First-principles data

monoclinic Bi3Sb2Te2 (space group C2/m) by r²SCAN -> lattice parameter along the a axis 15.77 angstrom, unit-cell parameter b 4.478 angstrom, cell parameter along the c axis 7.539 angstrom, ρ 7.485 g cm⁻³, mean distance to the closest neighbouring atom 3.004 angstrom, lattice parameter β (conventional cell) 110.2 °
IrN2 (space group P21/c), Ag substituting for Ir, 1 in 16 by r²SCAN -> lattice parameter along the a axis 4.860 angstrom, unit-cell parameter b 4.900 angstrom, cell parameter along the c axis 4.887 angstrom, mean distance between the dopant and its 6 nearest neighbours 2.174 angstrom, volumetric strain based on volume per atom 1.058 %
Hf5PtZn4 (space group P4/mmm), Al substituting for Zn (next to 8 Hf, 1 Pt and 5 Zn), 1 in 16 by r²SCAN -> lattice parameter along the a axis 3.346 angstrom, cell parameter along the c axis 15.92 angstrom, mean distance between the dopant and its 14 nearest neighbours 3.048 angstrom, volumetric strain based on volume per atom 0.270 %
orthorhombic AgSnInSe3 (space group Cmcm), Sb(Sn), sublattice concentration 1/6 by r²SCAN -> lattice parameter along the a axis 3.941 angstrom, unit-cell parameter b 14.01 angstrom, cell parameter along the c axis 11.01 angstrom, mean distance between the dopant and its 6 nearest neighbours 2.923 angstrom, volumetric strain based on volume per atom -1.216 %
monoclinic La2PtGa (space group P2_1/m) by r²SCAN -> lattice parameter along the a axis 6.145 angstrom, unit-cell parameter b 4.400 angstrom, cell parameter along the c axis 8.517 angstrom
monoclinic AgSeF5 (space group Cc), Cl(F) (site 5 of 5), sublattice concentration 1/20 by GGA-PBEsol -> lattice parameter along the a axis 8.980 angstrom, unit-cell parameter b 7.109 angstrom, cell parameter along the c axis 8.418 angstrom, volumetric strain based on volume per atom 10.81 %
tetragonal Sr2SnO4 (space group P4_2/ncm), Ge(Sn), sublattice concentration 1/4 by HSE06 -> lattice parameter along the a axis 5.629 angstrom, cell parameter along the c axis 12.63 angstrom, mean distance between the dopant and its 6 nearest neighbours 1.914 angstrom, volumetric strain based on volume per atom -3.588 %
orthorhombic NdCoGe2 (space group Cmcm) by GGA-PBEsol -> lattice parameter along the a axis 4.189 angstrom, unit-cell parameter b 16.54 angstrom, cell parameter along the c axis 4.118 angstrom, ρ 8.114 g cm⁻³, mean distance to the closest neighbouring atom 2.497 angstrom, separation of the closest pair of atoms 2.263 angstrom
monoclinic La6P5S (space group C2/m), Hf(La) (site 2 of 2), sublattice concentration 1/18 by r²SCAN -> lattice parameter along the a axis 7.338 angstrom, unit-cell parameter b 12.71 angstrom, cell parameter along the c axis 7.338 angstrom, mean distance between the dopant and its 6 nearest neighbours 2.789 angstrom, volumetric strain based on volume per atom -2.401 %
orthorhombic ordered Mg0.75Cd0.25O (space group Cmmm) by HSE06 -> lattice parameter along the a axis 6.178 angstrom, unit-cell parameter b 8.710 angstrom, cell parameter along the c axis 3.069 angstrom
orthorhombic Mo3VS4Te4 (space group Imm2) by rVV10 -> lattice parameter along the a axis 3.404 angstrom, unit-cell parameter b 26.77 angstrom, cell parameter along the c axis 5.855 angstrom
orthorhombic FeZnSnO4 (space group Imma), Nb(Sn), sublattice concentration 1/4 by r²SCAN -> lattice parameter along the a axis 6.008 angstrom, unit-cell parameter b 6.276 angstrom, cell parameter along the c axis 8.574 angstrom, mean distance between the dopant and its 6 nearest neighbours 2.111 angstrom, volumetric strain based on volume per atom -1.809 %